DFT results

r2SCAN predicts that the Ti-Co-Au-Al compound Ti2Co2Au2Al [#139] has a volume per atom of 14.5 Å^3/atom. r2SCAN predicts that Zn4TeS3 [#160] has a volume per atom of 21.7 Å^3/atom. PBEsol predicts that Pr3Sm2Ge3 (praseodymium samarium germanide) [#193] has a volume per atom of 27.1 Å^3/atom. r2SCAN gives CoNi3Al4 [Im-3m] a volume per atom of 11.7 Å^3/atom. r2SCAN gives Sr3Sc2N4 (strontium scandium nitride) [#15] a volume per atom of 17.6 Å^3/atom. r2SCAN+rVV10 predicts that LiGdHg7Zn7Se8S8 [#8] has a volume per atom of 24.2 Å^3/atom. r2SCAN predicts that the Tc-Pd-Zn compound Tc4Pd3Zn [#187] has a volume per atom of 14.3 Å^3/atom. r2SCAN predicts that the Ni-Pd-Hg compound NiPd3Hg4 [#123] has a volume per atom of 16.9 Å^3/atom.